According to HSE06 hybrid DFT, a Se-for-Br substitution (Se_Br) in Bi1 Br1 Sr4 Te2 (I4/mmm) (1-in-4 replacement) (remark: doubtful) has a total magnetization of the cell of 0.002 μB and a largest local spin magnetic moment μ_spin of 0.085 μB.
According to DFT-LDA, neutral Cu at an interstitial site (Cu_i) in Cd1 Se1 Te5 Zn5 (P3m1) (simulation box of 36 atoms) (remark: doubtful) has a total magnetization of the cell of 0.392 μB and a largest local spin magnetic moment μ_spin of 0.072 μB.
At the SCAN0 level, a Co-for-Al substitution (Co_Al) in cubic AlN (F-43m) (1-in-27 replacement) shows a total magnetization of the cell of 4 μB and a largest local spin magnetic moment μ_spin of 3.027 μB.
According to DFT (PBEsol), Bi substituting for Mg (site 2 of 2) in MgTiSiO5 (P1) (1 in 4) has a total magnetization of the cell of 1 μB and a largest local spin magnetic moment μ_spin of 0.360 μB.